Calculations on an O atom (bonded to 1 In and 2 Ga; 3.53 Å from the defect) at an O vacancy holding one H (charge -1; as H on metal; the missing O was bonded to 2 In, 1 Ga and 1 Zn; nearest metals In at 2.1 Å, Zn at 2.1 Å, Ga at 2.3 Å, In at 2.9 Å and Ga at 3.4 Å) in amorphous In-Ga-Zn oxide (In:Ga:Zn = 2:3:1) with HSE06 on r2SCAN geometries (remark: such values missed their lab check; a learned potential made the glass; it may ionize in a larger cell; metals trap two of the electrons, and in HSE06 such forms are almost never as stable as charge +1) yield a ¹⁷O quadrupolar coupling constant C_Q of 4.84 MHz. With HSE06 on r2SCAN geometries, we obtain for an O atom (bonded to 4 In; 3.74 Å from the defect) at interstitial H (charge +1; as a hydroxyl; nearest metals In at 2.6 Å, In at 2.6 Å, In at 2.6 Å, In at 2.7 Å and In at 2.8 Å) in glassy In2O3 (remark: such values missed their lab check; a learned potential made the glass) a ¹⁷O quadrupolar coupling constant C_Q of 1.68 MHz.